Simulation summary

We ran SevenNet-l3i5+D3(BJ) (machine-learned potential) on TiHfMgO₅(100) surface (C2/m) (slab thickness = 10.0 Å) and found that its surface energy per unit area is 1.59 J/m².
When L12 FeNi₃(111) surface (Pm-3m) (slab thickness = 6.0 Å) is calculated with PW91 (remark: doubtful: it includes the strain energy of another functional's geometry), the surface energy per unit area is 1.99 J/m².